Computed values

Task: estimate the HSE06 on r2SCAN geometries result for an O atom (neighbours Ga at 1.84 Å (which has 5 O), In at 2.09 Å (5 O), In at 2.13 Å (6 O); 2.51 Å from the defect) at interstitial H (charge -1; as H on metal; nearest metals Ga at 1.8 Å, In at 2.0 Å, Ga at 2.9 Å, In at 2.9 Å and In at 3.0 Å) in amorphous InGaZnO4 (remark: such values missed their lab check; a learned potential made the glass; usually not the lowest form at this charge).
Answer: C_Q(¹⁷O) 3.24 MHz and η_Q 0.78